{"formula": "chalcopyrite CdSnP2", "sg": "I-42d, no. 122", "xc": "HSEsol", "formation energy [eV/atom]": -0.15, "experiment": "formation enthalpy -89.8 kJ/mol"}
{"formula": "CaPd3Si2", "sg": "C2/m, no. 12", "case": "(001) slab", "xc": "DFT (r2SCAN)", "surface formation energy [J/m2]": 1.37}
{"formula": "Ag8Se", "sg": "I4/mmm, no. 139", "xc": "r2SCAN+rVV10", "rigidity modulus [GPa]": 26, "Young's modulus [GPa]": 72}
{"formula": "MgNiP2O7", "sg": "C2, no. 5", "case": "(31-1) slab", "xc": "r2SCAN+U", "surface formation energy [J/m2]": 0.90}